compound & space group & method & result & measured \\
\hline
2H-TaSe$_2$ & P6$_3$/mmc, hexagonal & optB86b-vdW & density 8.43 g/cm³; energy above competing phases 5 meV/atom; states at Fermi level 0.93 per eV per atom & density 8.66 g/cm³ (2H) \\
HgAg$_{12}$S$_6$ & R-3, rhombohedral & r2SCAN+rVV10 & density 7.32 g/cm³; energy above competing phases 38 meV/atom; cohesive energy 3.09 eV/atom & - \\